First-principles data

| Compound | Space group | System | Theory | Remark | Result |
|---|---|---|---|---|---|
| tetragonal rutile SnO2 | - | carbon replacing oxygen, charge +2, atom: Sn with 5 O at 2.00 to 2.08 Å, 2.2 Å from the defect | HSE06 ΔSCF on r²SCAN geometries | such values missed their lab check, which had only other elements | Sn 3d core-level shift (CLS) referenced to the ideal bulk crystal 0.83 eV |
| O1 Zn1 | - | complex of sulfur replacing oxygen and tin replacing zinc, charge +2, atom: Sn with 4 O at 2.00 to 2.15 Å and 1 S at 2.41 Å, part of the defect | r²SCAN ΔSCF | such values missed their lab check, which had only other elements | Sn 3d core-level binding energy shift relative to substitutional Sn on the Zn site in charge state +2 -0.48 eV; initial-state contribution to the Sn 3d core-level shift relative to substitutional Sn on the Zn site in charge state +2 -0.41 eV; Sn 3d XPS shift due to final-state effects (referenced to tin substituting for zinc in the +2 charge state) -0.07 eV |
| Si | - | complex of tin at a substitutional site and the nitrogen interstitial, charge +1, atom: Sn with 5 Si at 2.55 to 3.22 Å, part of the defect | PBEsol ΔSCF on r²SCAN geometries | such values missed their lab check, which had only other elements; one k-point can split like atoms by about 0.3 eV | Sn 3d core-level binding energy shift relative to substitutional Sn on the Si site in charge state 0 0.54 eV |
| Ga1 In1 O4 Zn1 | P2/m, monoclinic | complex of lithium replacing zinc and tin replacing gallium, Ga and Zn ordered in rows, charge 0, atom: Sn with 5 O at 1.97 to 2.08 Å, part of the defect | r²SCAN ΔSCF | such values missed their lab check, which had only other elements | Sn 3d core-level binding energy shift relative to substitutional Sn on the Ga site in charge state +1 -0.47 eV; initial-state contribution to the Sn 3d core-level shift relative to substitutional Sn on the Ga site in charge state +1 -0.49 eV; Sn 3d XPS shift due to final-state effects (referenced to tin substituting for gallium in the +1 charge state) 0.02 eV |